Calculated properties

According to r²SCAN+U, MgFeF5 [P21/c] has a stiffness coefficient c44 of 34.9 GPa, a stiffness coefficient c55 of 31.2 GPa, a stiffness coefficient c66 of 80.1 GPa, a stiffness coefficient c15 of -2.2 GPa, a stiffness coefficient c25 of 4.0 GPa and a stiffness coefficient c35 of -14.1 GPa.
At the r2SCAN level, Ti2CBi [P63/mmc] shows a stiffness coefficient c11 of 214 GPa, a stiffness coefficient c12 of 134 GPa, a stiffness coefficient c13 of 58.2 GPa, a stiffness coefficient c33 of 200 GPa and a stiffness coefficient c44 of 57.8 GPa.
At the r²SCAN+rVV10 level, AsP₃ [Cm, no. 8] shows a stiffness coefficient c44 of 51.9 GPa, a stiffness coefficient c55 of 34.4 GPa, a stiffness coefficient c66 of 27.3 GPa, a stiffness coefficient c15 of -19.2 GPa, a stiffness coefficient c25 of -6.9 GPa and a stiffness coefficient c35 of -44.9 GPa.
According to r2SCAN, Zr₃Al₂N [P4₁32, no. 213] has a stiffness coefficient c11 of 270 GPa, a stiffness coefficient c12 of 87.6 GPa and a stiffness coefficient c44 of 92.0 GPa.
According to r2SCAN, ZnSc₂F₈ [C2/m, no. 12] has a stiffness coefficient c11 of 247 GPa, a stiffness coefficient c12 of 59.5 GPa, a stiffness coefficient c13 of 94.3 GPa, a stiffness coefficient c22 of 199 GPa, a stiffness coefficient c23 of 36.7 GPa and a stiffness coefficient c33 of 88.0 GPa.
According to r2SCAN, TiNiCuIn [F4̄3m, no. 216] has a stiffness coefficient c11 of 185 GPa, a stiffness coefficient c12 of 133 GPa and a stiffness coefficient c44 of 82.5 GPa.
According to r²SCAN+U, Fe₂Ge₃O₈ [C2/m, no. 12] has a stiffness coefficient c44 of 95.1 GPa, a stiffness coefficient c55 of 54.5 GPa, a stiffness coefficient c66 of 28.7 GPa, a stiffness coefficient c15 of 6.6 GPa, a stiffness coefficient c25 of -15.9 GPa and a stiffness coefficient c35 of -58.9 GPa.
According to r²SCAN+rVV10, Cs2PdI6 [I4/mmm] has a stiffness coefficient c11 of 20.3 GPa, a stiffness coefficient c12 of 20.2 GPa, a stiffness coefficient c13 of 5.0 GPa, a stiffness coefficient c33 of 38.9 GPa, a stiffness coefficient c44 of 2.4 GPa and a stiffness coefficient c66 of 17.6 GPa.
At the r²SCAN+rVV10 level, La₈P₃S₅ [R3̄m, no. 166] shows a stiffness coefficient c11 of 143 GPa, a stiffness coefficient c12 of 44.4 GPa, a stiffness coefficient c13 of 63.0 GPa, a stiffness coefficient c33 of 121 GPa, a stiffness coefficient c44 of 67.8 GPa and a stiffness coefficient c14 of -26.4 GPa.
At the r²SCAN+rVV10 level, Ba2OI2 [Ibam] shows a stiffness coefficient c11 of 33.3 GPa, a stiffness coefficient c12 of 23.1 GPa, a stiffness coefficient c13 of 17.6 GPa, a stiffness coefficient c22 of 49.1 GPa, a stiffness coefficient c23 of 13.6 GPa and a stiffness coefficient c33 of 66.0 GPa.
According to r2SCAN, Ba₂InSn₂ [C2/m, no. 12] has a stiffness coefficient c11 of 46.1 GPa, a stiffness coefficient c12 of 23.5 GPa, a stiffness coefficient c13 of 13.8 GPa, a stiffness coefficient c22 of 58.2 GPa, a stiffness coefficient c23 of 18.6 GPa and a stiffness coefficient c33 of 71.6 GPa.
According to r2SCAN, ScTa5C6 [C2/m] has a stiffness coefficient c11 of 607 GPa, a stiffness coefficient c12 of 149 GPa, a stiffness coefficient c13 of 176 GPa, a stiffness coefficient c22 of 610 GPa, a stiffness coefficient c23 of 180 GPa and a stiffness coefficient c33 of 577 GPa.
According to r2SCAN, YSc₄S₄ [C2/m, no. 12] has a stiffness coefficient c44 of 40.2 GPa, a stiffness coefficient c55 of 40.5 GPa, a stiffness coefficient c66 of 69.8 GPa, a stiffness coefficient c15 of 0.5 GPa, a stiffness coefficient c25 of -8.1 GPa and a stiffness coefficient c35 of 22.7 GPa.
At the r²SCAN+rVV10 level, La₂InSe [Cmcm, no. 63] shows a stiffness coefficient c11 of 73.5 GPa, a stiffness coefficient c12 of 38.7 GPa, a stiffness coefficient c13 of 58.7 GPa, a stiffness coefficient c22 of 133 GPa, a stiffness coefficient c23 of 28.3 GPa and a stiffness coefficient c33 of 95.4 GPa.
At the r2SCAN level, Mg₃NbPt₄ [P4/mmm, no. 123] shows a stiffness coefficient c11 of 280 GPa, a stiffness coefficient c12 of 70.6 GPa, a stiffness coefficient c13 of 126 GPa, a stiffness coefficient c33 of 196 GPa, a stiffness coefficient c44 of 97.5 GPa and a stiffness coefficient c66 of 61.7 GPa.
According to r2SCAN, Y2FeIr2 [Immm] has a stiffness coefficient c44 of 26.5 GPa, a stiffness coefficient c55 of 33.6 GPa and a stiffness coefficient c66 of 53.7 GPa.
At the r2SCAN level, MnAl₂ [C2/c, no. 15] shows a stiffness coefficient c11 of 220 GPa, a stiffness coefficient c12 of 41.1 GPa, a stiffness coefficient c13 of 39.1 GPa, a stiffness coefficient c22 of 201 GPa, a stiffness coefficient c23 of 25.2 GPa and a stiffness coefficient c33 of 239 GPa.
According to r²SCAN+rVV10, lead disulfide [Pnnm, no. 58] (remark: elastically unstable) has a stiffness coefficient c44 of -1.6 GPa, a stiffness coefficient c55 of 4.6 GPa and a stiffness coefficient c66 of 11.0 GPa.
At the r2SCAN level, Y₂TeO₆ [P2₁2₁2₁, no. 19] shows a stiffness coefficient c44 of 62.9 GPa, a stiffness coefficient c55 of 66.8 GPa and a stiffness coefficient c66 of 75.3 GPa.
According to r2SCAN, Mg8IrIn2 [Immm] has a stiffness coefficient c11 of 118 GPa, a stiffness coefficient c12 of 35.1 GPa, a stiffness coefficient c13 of 10.5 GPa, a stiffness coefficient c22 of 69.5 GPa, a stiffness coefficient c23 of 45.0 GPa and a stiffness coefficient c33 of 81.1 GPa.
At the r²SCAN+rVV10 level, Na(CH₄ON₂)Cl·H₂O [C2, no. 5] shows a stiffness coefficient c44 of 8.7 GPa, a stiffness coefficient c55 of 11.6 GPa, a stiffness coefficient c66 of 6.4 GPa, a stiffness coefficient c15 of 11.3 GPa, a stiffness coefficient c25 of 1.3 GPa and a stiffness coefficient c35 of 3.6 GPa.
According to r2SCAN, Li₁₁Nb₁₂O₃₆ [P1, no. 1] has a stiffness coefficient c24 of 9.9 GPa, a stiffness coefficient c25 of -2.3 GPa, a stiffness coefficient c26 of 2.8 GPa, a stiffness coefficient c34 of 1.3 GPa, a stiffness coefficient c35 of 1.4 GPa and a stiffness coefficient c36 of 0.1 GPa.
According to r2SCAN, La₈RuRh₅ [I4̄, no. 82] has a stiffness coefficient c11 of 95.1 GPa, a stiffness coefficient c12 of 46.3 GPa, a stiffness coefficient c13 of 43.6 GPa, a stiffness coefficient c33 of 91.9 GPa, a stiffness coefficient c44 of 13.6 GPa and a stiffness coefficient c66 of 14.6 GPa.
According to r2SCAN, Ca₄Mg₃Cu [P4/mmm, no. 123] has a stiffness coefficient c11 of 47.1 GPa, a stiffness coefficient c12 of 15.2 GPa, a stiffness coefficient c13 of 26.0 GPa, a stiffness coefficient c33 of 31.9 GPa, a stiffness coefficient c44 of 25.1 GPa and a stiffness coefficient c66 of 11.7 GPa.